Calculated properties

PW6B95-D3(BJ)//ωB97X-D3(BJ) predicts that the protolytic elimination of HCl from WCl4F + HF to form WCl3F2 in the gas phase (remark: the same calculation in ωB97M-V missed its lab check on transition metals' reaction enthalpies; strong spin-orbit coupling is left out) has a heat of reaction ΔH at 298 K of -11.0 kJ/mol.
LAK on r²SCAN geometries predicts that a Zn atom (bonded to 4 O; 2.36 Å from the defect) at an O vacancy with one H 4.4 Å away (charge +1; as H on metal; the missing O was bonded to 2 Ga and 1 Zn; the metals nearest to the vacant site are Ga at 1.8 Å, Ga at 2.0 Å, Zn at 2.7 Å, Zn at 2.9 Å and Zn at 3.2 Å) in amorphous InGaZnO4 (cooled at 3 K/ps) (remark: such values missed their lab check; a learned potential made the glass) has a C_Q (e²qQ/h) of ⁶⁷Zn of 34.8 MHz.
r²SCAN ΔSCF on r²SCAN+rVV10 geometries gives a surface Zr atom (bonded to 6 O, and to O of the adsorbate; 1.5 Å below the adsorbate-free surface's top heavy atom) beside intact adsorbed tBuCOOH on hydroxylated monoclinic ZrO2 (-111) facet with 4.5 μ-OH groups per nm² (surface coverage 0.75 nm⁻²) (remark: its lab check passed, but had no case like this; its calibration, in a metal, may not carry over; at best metastable, as a reacted form is lower; less sure for a transition metal in a compound) a binding energy Eb of the zirconium 3d5/2 level with respect to the vacuum level of the surface without adsorbates (calibrated to one measured line) of 186.00 eV.
r²SCAN+rVV10 gives layered hexagonal (held flat) Al0.67Sc0.33N with Y on 16.7% of the cation sites (clamped to the wurtzite phase's (0001) plane at +3% biaxial strain, one quasi-random Al24Sc16Y8N48 cell) an effective CN of N of 4.1 and an average bond length of N of 2.045 Å.
hybrid DFT (HSE06) gives Mg on the Ga site adjacent to Cd on the Ga site in gallium mononitride (charge 0, spin 1, about Cs symmetry, nucleus: Ga with 4 N at 1.92 to 1.94 Å, 1.92 Å from the atom with the most spin, mean of 2 alike) (remark: the isotropic part lacks core polarization) a principal value of A(⁶⁹Ga) closest to zero of -49.2 MHz, a ⁶⁹Ga principal hyperfine coupling constant (second largest in magnitude) of -49.9 MHz and a ⁶⁹Ga principal hyperfine coupling constant (largest in magnitude) of -51.3 MHz.
DFT (r2SCAN) gives amorphous indium titanium oxide (In:Ti = 5:1 in atomic ratio) with interstitial hydrogen (charge: -1, H–In bonds: 1.87 Å and 2.08 Å, nearest O to H: 2.43 Å) (remark: a learned potential made the glass; this method's wavenumbers just missed their lab check) a highest hydrogen mode frequency, harmonic of 1474 cm^-1 and a Bader atomic charge of H of -0.48 e.
DFT (r2SCAN) predicts that Ga on the Zn site in zinc monoselenide (q = +1) has a radial distance R of the 4 nearest Se atoms from Ga of 2.43 Å and a Ga–Se stretching force constant for the 4 nearest Se neighbors of 5.4 eV/Å².
PBEsol + Landauer transport gives the Ni-doped Σ9 (114)[1-10] symmetric tilt grain boundary in fcc Rh (dopant on Rh site, 0.82 dopant atoms/nm²) (remark: the same calculation in r2SCAN missed its lab check on pure metals' clean boundaries; what a magnetic solute adds depends strongly on the functional; the functionals differ on the solute's moment; may not be converged; its magnetic state is unsure) a RA_doped − RA_clean of -0.001 fΩ m², a RA product of 0.418 fΩ m², an average reflection probability R of 49.6 % and a G/A (Landauer) of 1.186 ×10¹⁵ S/m².